First-principles data

Crystal & Case & Theory & Remark & Hf 4f7/2 BE (vs. E$_{vac}$ of the adsorbate-free surface, one-point calibration to experiment) [eV] \\
\hline
HfO$_{2}$(001) (monoclinic, clean surface) & surface Hf atom (bonded to 4 O, and to O of the adsorbate; 0.8 Å below the adsorbate-free surface's top heavy atom) beside reacted MeOH (split into CH3O (on Hf) and H (on O)), areal coverage of 0.95 per square nanometer & HSE06 ΔSCF on r2SCAN+rVV10 geometries & its lab check passed, but had no case like this; the surface is metastable, as it has a lower form; its calibration, in a metal, may not carry over; other products may be lower; less sure for a transition metal in a compound & 21.76 \\